Task: estimate the PET-OMat-S (machine-learned potential) result for Hf2PdPtGeSi (#25).
Answer: lowest optical phonon at the zone centre (negative if imaginary) 96.06 cm⁻¹

Task: estimate the Stillinger-Weber (force field) result for CdHgZnSe3 (#156).
Answer: lowest optical phonon at the zone centre (negative if imaginary) 43.32 cm⁻¹

Task: estimate the r²SCAN result for ordered Ti0.5Zr0.5O2 (#65) (in the HfZrO4 lattice).
Answer: lowest optical phonon at the zone centre (negative if imaginary) -271.7 cm⁻¹

Task: estimate the PET-OMat-S (machine-learned potential) result for ordered In0.5Ga0.5Sb (#156) (uniaxial strain ∥ [11-20]: +2%).
Answer: lowest optical phonon at the zone centre (negative if imaginary) 32.58 cm⁻¹

Task: estimate the GFN1-xTB (tight binding) result for ordered Sn0.25Si0.75C (#156).
Answer: lowest optical phonon at the zone centre (negative if imaginary) 97.67 cm⁻¹

Q: What does BLYP give for ordered PbHf0.5Ti0.5O3 (#160)?
A: The lowest optical phonon at the zone centre (negative if imaginary) is -46.76 cm⁻¹ and the mean electronic relative permittivity is 6.325.

Q: What does PW91 give for In2AlPSb2 (#156)?
A: The lowest optical phonon at the zone centre (negative if imaginary) is 38.31 cm⁻¹.

Task: estimate the GGA-PBE result for Cd2SSe (R3m).
Answer: lowest optical phonon at the zone centre (negative if imaginary) 27.22 cm⁻¹